| Formula | Symmetry | Method | Result |
|---|---|---|---|
| TiCoRuGe | F-43m | r2SCAN | absorptive part of the interband relative permittivity at 3 eV 27; absorptive part of the interband relative permittivity at 5 eV 13 |
| TaMn | Pm-3m | r2SCAN | absorptive part of the interband relative permittivity at 0.5 eV 0.45; absorptive part of the interband relative permittivity at 0.75 eV 1.3; absorptive part of the interband relative permittivity at 1 eV 4.2; absorptive part of the interband relative permittivity at 1.25 eV 18; absorptive part of the interband relative permittivity at 1.5 eV 26; absorptive part of the interband relative permittivity at 2 eV 35 |
| NiPd4 | R-3m | r2SCAN | absorptive part of the interband relative permittivity at 0.5 eV 83; absorptive part of the interband relative permittivity at 0.75 eV 67; absorptive part of the interband relative permittivity at 1 eV 50; absorptive part of the interband relative permittivity at 1.25 eV 36; absorptive part of the interband relative permittivity at 1.5 eV 28; absorptive part of the interband relative permittivity at 2 eV 19 |
| BaAuZn2Al | I4mm | r2SCAN | absorptive part of the interband relative permittivity at 0.5 eV 38; absorptive part of the interband relative permittivity at 0.75 eV 38; absorptive part of the interband relative permittivity at 1 eV 48; absorptive part of the interband relative permittivity at 1.25 eV 43; absorptive part of the interband relative permittivity at 1.5 eV 33; absorptive part of the interband relative permittivity at 2 eV 18 |
| Cs2KPa2O7 | I4/mmm | r2SCAN | absorptive part of the interband relative permittivity at 3 eV 0.06; absorptive part of the interband relative permittivity at 5 eV 2.5 |
| In8Ga6Sn | R-3 | r2SCAN | absorptive part of the interband relative permittivity at 3 eV 7.5; absorptive part of the interband relative permittivity at 5 eV 1.9 |
| V2Rh5Pt | Amm2 | r2SCAN | absorptive part of the interband relative permittivity at 3 eV 26; absorptive part of the interband relative permittivity at 5 eV 7.6 |
| HfGaSi | Cmcm | r2SCAN | absorptive part of the interband relative permittivity at 0.5 eV 44; absorptive part of the interband relative permittivity at 0.75 eV 29; absorptive part of the interband relative permittivity at 1 eV 22; absorptive part of the interband relative permittivity at 1.25 eV 18; absorptive part of the interband relative permittivity at 1.5 eV 17; absorptive part of the interband relative permittivity at 2 eV 17 |
| Ca2Pt3Zn | R-3m | r2SCAN | absorptive part of the interband relative permittivity at 3 eV 13; absorptive part of the interband relative permittivity at 5 eV 4.6 |
| LaZn2Ge2 | P4/nmm | r2SCAN | absorptive part of the interband relative permittivity at 0.5 eV 32; absorptive part of the interband relative permittivity at 0.75 eV 36; absorptive part of the interband relative permittivity at 1 eV 35; absorptive part of the interband relative permittivity at 1.25 eV 28; absorptive part of the interband relative permittivity at 1.5 eV 30; absorptive part of the interband relative permittivity at 2 eV 28 |
| LaScCu2 | R-3m | r2SCAN | absorptive part of the interband relative permittivity at 0.5 eV 50; absorptive part of the interband relative permittivity at 0.75 eV 35; absorptive part of the interband relative permittivity at 1 eV 39; absorptive part of the interband relative permittivity at 1.25 eV 30; absorptive part of the interband relative permittivity at 1.5 eV 22; absorptive part of the interband relative permittivity at 2 eV 18 |
| Y3Cu | Immm | r2SCAN | absorptive part of the interband relative permittivity at 0.5 eV 72; absorptive part of the interband relative permittivity at 0.75 eV 50; absorptive part of the interband relative permittivity at 1 eV 25; absorptive part of the interband relative permittivity at 1.25 eV 15; absorptive part of the interband relative permittivity at 1.5 eV 13; absorptive part of the interband relative permittivity at 2 eV 14 |
| HfCuAg | P4/nmm | r2SCAN | absorptive part of the interband relative permittivity at 0.5 eV 20; absorptive part of the interband relative permittivity at 0.75 eV 28; absorptive part of the interband relative permittivity at 1 eV 29; absorptive part of the interband relative permittivity at 1.25 eV 22; absorptive part of the interband relative permittivity at 1.5 eV 23; absorptive part of the interband relative permittivity at 2 eV 23 |
| Sc4Ni2Ga5 | P2/m | r2SCAN | absorptive part of the interband relative permittivity at 3 eV 14; absorptive part of the interband relative permittivity at 5 eV 9.8 |
| HfIrGe | P-62m | r2SCAN | absorptive part of the interband relative permittivity at 0.5 eV 19; absorptive part of the interband relative permittivity at 0.75 eV 31; absorptive part of the interband relative permittivity at 1 eV 24; absorptive part of the interband relative permittivity at 1.25 eV 21; absorptive part of the interband relative permittivity at 1.5 eV 18; absorptive part of the interband relative permittivity at 2 eV 19 |
| Nb2PdS6 | C2/m | r2SCAN+rVV10 | absorptive part of the interband relative permittivity at 0.5 eV 2.2; absorptive part of the interband relative permittivity at 0.75 eV 4.5; absorptive part of the interband relative permittivity at 1 eV 5.7; absorptive part of the interband relative permittivity at 1.25 eV 5.3; absorptive part of the interband relative permittivity at 1.5 eV 4.6; absorptive part of the interband relative permittivity at 2 eV 7.0 |